{"compound": "ordered Ta0.5Nb0.5P", "space_group": "P-6m2, #187", "method": "PBEsol", "D(E) averaged from about 0.2 eV below to about 0.2 eV above EF [states/eV per atom]": 0.592, "mean magnitude of the group velocity on the Fermi surface [10⁵ m/s]": 3.536, "GH [GPa]": 65.91, "E_VRH [GPa]": 177.5, "C11 [GPa]": 254.4, "C12 [GPa]": 142.2}
{"compound": "YCoAgB2", "space_group": "I-4m2, #119", "method": "r2SCAN", "D(E) averaged from about 0.2 eV below to about 0.2 eV above EF [states/eV per atom]": 0.550, "spin polarization ratio near the Fermi energy [%]": -11.89, "largest atomic spin magnetic moment [Bohr magnetons]": 1.237}
{"compound": "ordered Si0.5Ge0.5", "space_group": "I-4m2, #119", "method": "r2SCAN", "D(E) averaged from about 0.2 eV below to about 0.2 eV above EF [states/eV per atom]": 0.339, "mean magnitude of the group velocity on the Fermi surface [10⁵ m/s]": 13.71}
{"compound": "La2Ni2In", "space_group": "P4/mbm, #127", "system": "+3.38% shear, axes [100] and [001]", "method": "LDA", "D(E) averaged from about 0.2 eV below to about 0.2 eV above EF [states/eV per atom]": 0.656}
{"compound": "Cu2HgPbTe4", "space_group": "I-42m, #121", "method": "AM05", "D(E) averaged from about 0.2 eV below to about 0.2 eV above EF [states/eV per atom]": 0.300}
{"compound": "Co2NiCu2", "space_group": "P3m1, #156", "system": "-0.75% [0001] uniaxial strain", "method": "PBEsol", "remark": "doubtful", "D(E) averaged from about 0.2 eV below to about 0.2 eV above EF [states/eV per atom]": 0.838, "spin polarization ratio near the Fermi energy [%]": -60.01, "strain energy per atom [meV/atom]": 0.582}
{"compound": "InAlBi2", "space_group": "R-3m", "system": "on the lattice of InAlSb2", "method": "LDA", "D(E) averaged from about 0.2 eV below to about 0.2 eV above EF [states/eV per atom]": 0.518, "mean magnitude of the group velocity on the Fermi surface [10⁵ m/s]": 9.234}
{"compound": "Hf2CN", "space_group": "C2/m, #12", "system": "at the lattice parameters of Nb2CN", "method": "PBE", "D(E) averaged from about 0.2 eV below to about 0.2 eV above EF [states/eV per atom]": 0.212}
{"compound": "alpha-Cr", "method": "PBE", "remark": "doubtful", "D(E) averaged from about 0.2 eV below to about 0.2 eV above EF [states/eV per atom]": 0.709, "mean magnitude of the group velocity on the Fermi surface [10⁵ m/s]": 5.225, "GH [GPa]": 126.5, "E_VRH [GPa]": 326.6, "C11 [GPa]": 496.3, "C12 [GPa]": 142.7, "experiment": "shear modulus 115.3 GPa (bcc), Young's modulus 268 GPa, C11 339.8 GPa (bcc, 298 K), C12 68 GPa (bcc, single crystal, 300 K, adiabatic)"}
{"compound": "Co3ZnSi5", "space_group": "P3m1, #156", "method": "RPBE", "D(E) averaged from about 0.2 eV below to about 0.2 eV above EF [states/eV per atom]": 0.485}
{"compound": "Y2GaSn2Sb", "space_group": "Amm2", "method": "r2SCAN", "D(E) averaged from about 0.2 eV below to about 0.2 eV above EF [states/eV per atom]": 0.340}
{"compound": "TaWMoP3", "space_group": "Cm, #8", "system": "biaxially strained by -3% in the (100) plane", "method": "PBE", "D(E) averaged from about 0.2 eV below to about 0.2 eV above EF [states/eV per atom]": 0.468, "strain energy per atom [meV/atom]": 36.65, "half-trace of the in-plane stress tensor (compression negative) [GPa]": -13.52}